Relaxed structures from a DFT study of the aqueous cleavage of the Si-Si bond of SiH(OH)2-SiH3 (a cluster model of silicon) by HF with H3O⁺; 3 further explicit waters, its parts already together

They can include metastable forms and fragments. Learned potentials proposed many of the starting structures.

The reactants' complex (1 F, 16 H, 6 O and 2 Si atoms, charge +1, singlet), relaxed in B3LYP-D4 in a continuum of water:
25
pbc="F F F"
O -0.025 2.076 0.34
Si -1.337 1.411 -0.448
O -0.889 0.09 -1.347
Si -2.837 0.798 1.25
F 2.977 -0.786 -1.27
O -0.629 -2.268 -0.003
O 1.254 0.543 2.217
O 1.36 -0.001 -2.818
O 1.73 -1.519 0.857
H 0.613 2.603 -0.169
H -1.836 2.395 -1.435
H 0.496 0.082 -2.328
H -3.177 1.976 2.089
H -2.214 -0.246 2.104
H -4.082 0.25 0.651
H 2.056 0.977 2.549
H -0.835 -0.79 -0.893
H -1.285 -2.404 0.702
H -0.647 -3.08 -0.537
H 0.838 1.183 1.589
H 1.561 -0.659 1.434
H 1.575 0.889 -3.143
H 2.266 -0.413 -1.974
H 2.238 -1.244 0.034
H 0.829 -1.861 0.55

The products' complex (1 F, 16 H, 6 O and 2 Si atoms, charge +1, singlet), relaxed in B3LYP-D4 in a continuum of water:
25
pbc="F F F"
O -0.947 0.438 1.932
Si -1.469 1.161 0.562
O -0.303 1.428 -0.525
Si -1.564 0.741 -3.671
F -2.562 0.115 -0.011
O 1.43 -0.535 -1.286
O 1.831 -1.445 1.127
O -0.467 -2.304 1.771
O 1.688 0.727 2.6
H -0.031 0.631 2.255
H -2.173 2.423 0.8
H 0.329 0.722 -0.812
H -2.559 1.558 -2.936
H -2.079 0.458 -5.035
H -1.341 -0.541 -2.961
H -0.85 -1.417 1.96
H 1.958 0.646 3.53
H 2.217 -0.224 -1.764
H -0.285 1.483 -3.78
H 1.729 -1.132 0.168
H 1.895 -0.612 1.694
H 0.927 -1.883 1.394
H -0.504 -2.794 2.608
H 2.136 1.522 2.266
H 0.995 -1.166 -1.885

An intermediate (1 F, 16 H, 6 O and 2 Si atoms, charge +1, singlet), relaxed in B3LYP-D4 in a continuum of water:
25
pbc="F F F"
O 0.522 1.714 -0.7
Si 0.482 1.32 0.973
O -1.025 0.844 1.672
Si 2.465 1.216 2.246
F 0.666 -0.353 0.464
O -1.048 -1.295 -2.927
O 0.871 0.32 -2.729
O -2.453 -1.148 1.348
O -0.941 -2.276 -0.374
H 0.393 2.653 -0.9
H 0.22 2.785 1.35
H -1.524 1.58 2.058
H 3.23 -0.064 2.252
H 3.401 2.284 1.781
H 2.15 1.543 3.669
H -0.199 -1.681 -0.109
H -1.082 -1.78 -2.066
H 0.088 -0.373 -2.827
H -0.898 -1.97 -3.608
H 1.703 -0.177 -2.636
H 0.731 0.895 -1.848
H -1.844 -0.274 1.498
H -3.305 -0.869 0.966
H -1.96 -1.71 0.643
H -0.645 -3.184 -0.2

An intermediate (1 F, 16 H, 6 O and 2 Si atoms, charge +1, singlet), relaxed in B3LYP-D4 in a continuum of water:
25
pbc="F F F"
O -2.121 -0.723 -0.326
Si -2.12 0.917 -0.479
O -0.647 1.451 -0.051
Si -0.103 1.234 3.105
F -2.279 1.282 -2.04
O 1.619 0.852 -1.174
O 1.697 -0.665 0.937
O 0.12 -2.074 -0.553
O 0.983 -1.074 -2.836
H -2.944 -1.235 -0.405
H -3.241 1.527 0.238
H 0.716 1.201 -0.864
H 0.237 2.613 3.636
H -1.513 1.095 3.646
H 0.632 0.391 4.13
H 0.442 -1.817 -1.474
H 1.427 0.19 -1.914
H 1.903 0.288 -0.383
H -0.355 1.316 0.948
H 2.423 -1.037 1.465
H 1.152 -0.092 1.548
H 0.756 -1.614 0.102
H -0.776 -1.624 -0.442
H 0.292 -0.88 -3.493
H 1.698 -1.52 -3.323

An intermediate (1 F, 16 H, 6 O and 2 Si atoms, charge +1, singlet), relaxed in B3LYP-D4 in a continuum of water:
25
pbc="F F F"
O 1.407 0.236 -1.025
Si 2.029 -0.336 0.447
O 0.064 -0.615 0.987
Si 2.121 1.149 2.265
F 3.652 -0.18 -0.028
O -1.103 -2.625 -0.496
O -0.665 -0.7 -2.239
O -2.511 0.962 -1.776
O -1.631 1.494 0.76
H 0.166 -0.305 -1.793
H 2.071 -1.803 0.609
H -0.569 0.148 0.907
H 3.37 1.956 2.263
H 2.068 0.385 3.542
H 0.963 2.084 2.25
H 2.088 0.531 -1.651
H -0.373 -1.387 0.55
H -2.019 -2.882 -0.299
H -0.615 -3.457 -0.605
H -0.897 -1.505 -1.682
H -1.433 -0.007 -2.1
H -2.269 1.276 -0.87
H -2.487 1.747 -2.346
H -2.309 1.526 1.455
H -1.116 2.309 0.874
